Task: estimate the DFT-r2SCAN result for pyrochlore Y₂Ti₂O₇.
Answer: high-frequency edge of the phonon DOS 813 1/cm, average phonon frequency 345 1/cm, Θ_D from the first moment of the phonon DOS 661 K, largest phonon band gap 94 1/cm, E_ZPE 64.1 meV per atom and specific heat capacity at constant volume c_V (T = 298 K) 0.552 J g⁻¹ K⁻¹

Task: estimate the r²SCAN+U result for CrTiTaO6 in P42nm.
Answer: first moment of the normalized chromium partial phonon density of states 308 1/cm, first moment of the normalized titanium partial phonon density of states 293 1/cm, first moment of the normalized tantalum partial phonon density of states 158 1/cm and first moment of the normalized oxygen partial phonon density of states 462 1/cm

Task: estimate the DFT-r2SCAN result for GdNbO₄ in P2/c.
Answer: high-frequency edge of the phonon DOS 840 1/cm, maximum longitudinal phonon frequency at the Gamma point 819 1/cm, average phonon frequency 357 1/cm, Θ_D from the first moment of the phonon DOS 685 K, largest phonon band gap 0 1/cm and E_ZPE 66.4 meV per atom

Q: What does DFT-r2SCAN give for RbIO₂F₂ in Pca2₁?
A: The average self-force constant of Rb is 34 N/m, the average self-force constant of I is 644 N/m, the average self-force constant of O is 234 N/m and the average self-force constant of F is 85 N/m.